Simulation summary

## Mg2SnCdSe4 [P4/mmm], Al replacing Cd, 1/4 substitution
DFT (PBEsol) results
substitution energy: -0.12 eV

## Si3CSn2 [P3m1], Bi replacing Si (next to 1 Si and 3 Sn), 1/12 substitution
DFT-LDA results
remark: doubtful: it includes the strain energy of another functional's geometry
substitution energy: 1.50 eV

## WMo3Se4Te4 [P3m1], Br substituting for Te (site 1 of 4), 1 in 16
PET-MAD-S 1.6 (machine-learned potential) results
remark: doubtful: it includes the strain energy of another functional's geometry
substitution energy: 0.31 eV

## TiIrO4 [Cmmm], Rh substituting for Ir, 1 in 4
r2SCAN meta-GGA results
substitution energy: -0.26 eV

## boron subarsenide [R-3m], Te replacing As, 1/4 substitution
DFT (PBEsol) results
substitution energy: 2.92 eV

## ordered Ge0.2Si0.8 [C2/m], As replacing Ge, 1/6 substitution
DFT (PBEsol) results
remark: doubtful: it includes the strain energy of another functional's geometry
substitution energy: 0.47 eV

## Ga5AlN5P [R3], Sn replacing Ga (site 2 of 3), 1/10 substitution
DFT (PBEsol) results
substitution energy: 2.70 eV

## Cd2ZnS2Se [P3m1], Au substituting for Zn, 1 in 4
DFT (PBEsol) results
remark: doubtful: it includes the strain energy of another functional's geometry
substitution energy: 2.48 eV

## ordered In0.5Ga0.5P0.5As0.5 [P-4m2], Pb replacing Ga, at a (001) biaxial strain of +1.5% (ordered structure's axes), site fraction 1/8
DFT (PBEsol) results
remark: doubtful
substitution energy: 1.45 eV

## HfSiC2 [P3m1], Ga substituting for Si (site 1 of 2), 1 in 8
RPBE results
remark: doubtful: it includes the strain energy of another functional's geometry
substitution energy: 1.80 eV

## RuNiAl4 [R-3m], Pd substituting for Ru, 1 in 4
LAK results
remark: doubtful: it includes the strain energy of another functional's geometry
substitution energy: -0.64 eV

## TiNb3Mo2C3 [P3m1], vanadium replacing Ti, 1/4 substitution
DFT (PBE) results
substitution energy: 0.38 eV

## MoRu [P-6m2], Cr substituting for Mo, 1 in 18
r2SCAN meta-GGA results
substitution energy: 0.46 eV

## cadmium chloride, Br replacing Cl in a sheet, 1/24 substitution
rev-vdW-DF2 results
remark: doubtful: it includes the strain energy of another functional's geometry
substitution energy: 0.22 eV

## In3GaO6 [R3], Si substituting for Ga, 1 in 4
SevenNet-0 (machine-learned potential) results
substitution energy: -1.43 eV

## Au4SnBi [R3], Pb replacing Bi, 1/4 substitution
DFT (PBE) results
substitution energy: -0.06 eV

## WMo2CrN4 [P-3m1], Mn substituting for Cr, 1 in 4
MACE-MPA-0 (machine-learned potential) results
substitution energy: -0.04 eV

## TiSnS4 [P3m1], Sb replacing Sn, 1/4 substitution
r2SCAN+rVV10 results
remark: doubtful: it includes the strain energy of another functional's geometry
substitution energy: 1.30 eV

## ordered ScIn0.5Al0.5O3 [R3], Si replacing Al, 1/4 substitution
PET-OMat-S (machine-learned potential) results
substitution energy: 1.49 eV

## Al2BAs3 [P3m1], Ge replacing As (next to 1 B), 1/12 substitution
DFT (PBE) results
substitution energy: 1.36 eV

## Hf3ZrN4 [Pm-3m], S substituting for N (next to 4 Hf and 2 Zr), 1 in 16
r2SCAN meta-GGA results
remark: doubtful
substitution energy: 2.96 eV

## GaAl3O6 [R3], Zn substituting for Ga, 1 in 4
DFT (PBEsol) results
substitution energy: 3.07 eV

## LaY3Se4 [Pm-3m], Lu replacing La, 1/4 substitution
r2SCAN meta-GGA results
substitution energy: 0.44 eV

## Hf2TiCN2 [P3m1], P replacing C, 1/4 substitution
MACE-MPA-0 (machine-learned potential) results
substitution energy: 1.06 eV